First-principles data

| compound | symmetry | system | method | remark | result |
|---|---|---|---|---|---|
| CdYb | Pm3̄m | Sn-for-Cd substitution, 1/16 substitution | GGA-PBEsol | - | N(E) within ~0.4 eV of EF 5.454 states/eV per atom |
| Hg₆CdTe₇ | Cm | Se-for-Te substitution (site 6 of 7), 1/21 substitution | optB88-vdW | doubtful: it includes the strain energy of another functional's geometry | substitution energy E_sub -0.09 eV |